GGA-PBEsol run on Ge3Si5 [Pmm2], neutral Si vacancy (next to 2 Ge and 2 Si), under +1.5% of biaxial strain in the (001) plane, 32-atom cell (remark: doubtful) finished: net magnetic moment of the simulation cell (spin only) = 0.144 μ_B, largest local magnetic moment (spin contribution) = 0.022 μ_B
GGA-PBEsol run on trihafnium tetranitride (Hf3N4) [I-43d], neutral N monovacancy (VN), 28 atoms/cell (remark: doubtful) finished: net magnetic moment of the simulation cell (spin only) = 0.398 μ_B, largest local magnetic moment (spin contribution) = 0.016 μ_B
GGA-PBEsol run on O3 Pb1 S3 Sb2 [Cm], substitutional Ge on the Sb site (GeSb), on 1 of 6 sublattice sites finished: net magnetic moment of the simulation cell (spin only) = 1 μ_B, largest local magnetic moment (spin contribution) = 0.322 μ_B
PBE+D3(BJ) run on Ga3 In1 S2 Se2 [P3m1], substitutional Ge on the Ga site (GeGa) (next to 1 Ga and 3 S), Ge doping level: 8.33% (remark: doubtful: the moment doesn't fit the electron count, so bands are partly filled on this k-mesh) finished: net magnetic moment of the simulation cell (spin only) = 0.684 μ_B, largest local magnetic moment (spin contribution) = 0.087 μ_B
GGA-PBEsol run on C, P substituting for C in a sheet, 1 in 32 finished: net magnetic moment of the simulation cell (spin only) = 1 μ_B, largest local magnetic moment (spin contribution) = 0.058 μ_B
GGA-PBEsol run on Al3 Ga1 N4 [Pm], substitutional Cd on the Al site (CdAl) (site 1 of 3), on 1 of 12 sublattice sites finished: net magnetic moment of the simulation cell (spin only) = 1 μ_B, largest local magnetic moment (spin contribution) = 0.250 μ_B
PBE+D3(BJ) run on Bi2 Sb4 Se3 Te6, substitutional Sn on the Sb site (SnSb) (site 1 of 2) in a sheet, Sn doping level: 12.5% (remark: doubtful) finished: net magnetic moment of the simulation cell (spin only) = 0.278 μ_B, largest local magnetic moment (spin contribution) = 0.043 μ_B
HSE06 run on indium monoantimonide (InSb) [Cmc2_1], substitutional Ti on the In site (TiIn), 12.5% Ti doping, +3.6% biaxial strain in the (11-20) plane finished: net magnetic moment of the simulation cell (spin only) = 1 μ_B, largest local magnetic moment (spin contribution) = 0.984 μ_B
GGA-PBE run on α-cristobalite SiO2 [P41212], neutral Si vacancy, 24-atom cell finished: net magnetic moment of the simulation cell (spin only) = 4 μ_B, largest local magnetic moment (spin contribution) = 0.565 μ_B
r2SCAN+D3(BJ)-ATM run on Ga3 In1 Se3 Te1 [P3m1], substitutional Bi on the Te site (BiTe), on 1 of 4 sublattice sites (remark: doubtful: the moment doesn't fit the electron count, so bands are partly filled on this k-mesh) finished: net magnetic moment of the simulation cell (spin only) = 0.726 μ_B, largest local magnetic moment (spin contribution) = 0.192 μ_B
r²SCAN run on Cr2 O6 V1 [P4_2/mnm], substitutional Fe on the vanadium site (Fe_V), on 1 of 4 sublattice sites finished: net magnetic moment of the simulation cell (spin only) = 21 μ_B, largest local magnetic moment (spin contribution) = 2.378 μ_B
GGA-PBE run on Ca1 H2 O2, neutral Ca monovacancy (VCa) in a sheet, 35 atoms/cell finished: net magnetic moment of the simulation cell (spin only) = 2 μ_B, largest local magnetic moment (spin contribution) = 0.243 μ_B
LDA run on dipotassium sodium aluminum hexafluoride (K2NaAlF6) [Fm-3m], neutral K monovacancy (VK), 40 atoms/cell finished: net magnetic moment of the simulation cell (spin only) = 0.974 μ_B, largest local magnetic moment (spin contribution) = 0.044 μ_B
GGA-PBEsol run on Cl2 H4 Mn1 O2 [C2/m], substitutional Cr on the Mn site (CrMn), on 1 of 4 sublattice sites (remark: not the ground state) finished: net magnetic moment of the simulation cell (spin only) = 19 μ_B, largest local magnetic moment (spin contribution) = 4.025 μ_B
PBEsol+D3 run on C1 N7 Si6 [P-3], dopants on mutually distant sites (remark: doubtful: the moment doesn't fit the electron count, so bands are partly filled on this k-mesh) finished: net magnetic moment of the simulation cell (spin only) = 1.389 μ_B, largest local magnetic moment (spin contribution) = 0.463 μ_B
r²SCAN run on Al1 Ga1 In1 N3 [P3m1], substitutional C on the N site (CN) (next to 1 Al and 3 Ga), C doping level: 5.56% (remark: doubtful: the moment doesn't fit the electron count, so bands are partly filled on this k-mesh) finished: net magnetic moment of the simulation cell (spin only) = 0.616 μ_B, largest local magnetic moment (spin contribution) = 0.079 μ_B
r²SCAN run on Sr2HfRuO6 [I4/m], Cl substituting for O (6-fold site), 8.33% Cl finished: net magnetic moment of the simulation cell (spin only) = 3 μ_B, largest local magnetic moment (spin contribution) = 1.385 μ_B
r2SCAN+D3(BJ) run on Cl5 I1 Mg3 [P31m], neutral interstitial Cu atom (Cu_i), 27 atoms/cell finished: net magnetic moment of the simulation cell (spin only) = 1 μ_B, largest local magnetic moment (spin contribution) = 0.257 μ_B
HSE06 run on Ge1 Pt1 S2 Se2, substitutional Sb on the Se site (SbSe) in a sheet, on 1 of 12 sublattice sites (remark: doubtful) finished: net magnetic moment of the simulation cell (spin only) = 1 μ_B
r2SCANh run on zinc-blende carborundum, neutral interstitial Li atom (Li_i), 54 atoms/cell (remark: doubtful) finished: net magnetic moment of the simulation cell (spin only) = 0.250 μ_B, largest local magnetic moment (spin contribution) = 0.004 μ_B
GGA-PBEsol run on Al5 Ga1 N6 [P31m], substitutional O on the N site (ON) (site 2 of 3), on 1 of 18 sublattice sites finished: net magnetic moment of the simulation cell (spin only) = 0.925 μ_B, largest local magnetic moment (spin contribution) = 0.228 μ_B
LDA run on GeSi5N8 [Pm], neutral N vacancy (site 5 of 8), 28-atom cell (remark: doubtful) finished: net magnetic moment of the simulation cell (spin only) = 0.499 μ_B, largest local magnetic moment (spin contribution) = 0.166 μ_B
GGA-PBEsol run on Ge3Si3N8 [R3], C substituting for N (next to 2 Ge and 1 Si), 1 in 16 finished: net magnetic moment of the simulation cell (spin only) = 1 μ_B, largest local magnetic moment (spin contribution) = 0.380 μ_B
r²SCAN run on cubic aluminum monophosphide, neutral Al monovacancy (VAl), 54 atoms/cell (remark: doubtful: the moment doesn't fit the electron count, so bands are partly filled on this k-mesh) finished: net magnetic moment of the simulation cell (spin only) = 1.248 μ_B, largest local magnetic moment (spin contribution) = 0.137 μ_B